First-principles data

an O vacancy with added H near the interface of Al-doped HfO2/SiO2 on Si(001), 0.5 Å into the amorphous SiO2 from interface 2, the first interface of SiO2 with HfO2 by TASK (remark: one site in one model; shallow levels aren't counted; the passivant doesn't stay bonded at the defect; includes a wider rearrangement of the stack) -> energetically favored charge state with E$_F$ at the VBM of silicon 1 e, equilibrium defect charge for the Fermi level at E$_C$ of Si -1 e